DFT results

Formula & Symmetry & Case & Method & Result & measured \\
\hline
Au$_{4}$SrK$_{2}$ & R-3m & - & optB88-vdW & calculated density 8.32 g cm⁻³; decomposition energy (negative if stable) 45 meV/atom; DOS(E$_{F}$) 0.26 per eV per atom & - \\
Cd$_{2}$HgSeS$_{2}$ & Cmc2$_{1}$ & - & r2SCAN+rVV10 & calculated density 5.98 g cm⁻³; decomposition energy (negative if stable) 29 meV/atom; cohesive energy per atom 2.62 eV per atom & - \\
In$_{5}$Te$_{3}$ & Cmcm & - & r2SCAN+rVV10 & calculated density 6.71 g cm⁻³; decomposition energy (negative if stable) 114 meV/atom; cohesive energy per atom 2.81 eV per atom; DOS(E$_{F}$) 0.32 per eV per atom & - \\
BiTlP$_{2}$Se$_{6}$ & P2$_{1}$/c & - & r2SCAN+rVV10 & calculated density 5.90 g cm⁻³; decomposition energy (negative if stable) -22 meV/atom & - \\
BaCu3Ge2 & P6/mmm & - & r2SCAN & calculated density 7.07 g cm⁻³; decomposition energy (negative if stable) 241 meV/atom; cohesive energy per atom 3.65 eV per atom; DOS(E$_{F}$) 0.47 per eV per atom & - \\
AlB2-type TaB$_{2}$ & P6/mmm & - & revTPSS & calculated density 12.43 g cm⁻³; DOS(E$_{F}$) 0.32 per eV per atom & density 12.54 g/cm³ (hexagonal, theoretical density) \\
Ca2Sn2Bi & Cmmm & no spin & r2SCAN+rVV10 & calculated density 5.83 g cm⁻³; cohesive energy per atom 3.38 eV per atom; DOS(E$_{F}$) 0.337 per eV per atom & - \\
NbO$_{5}$As & Pnma & - & r2SCAN & calculated density 3.72 g cm⁻³; decomposition energy (negative if stable) 10 meV/atom; cohesive energy per atom 5.46 eV per atom & - \\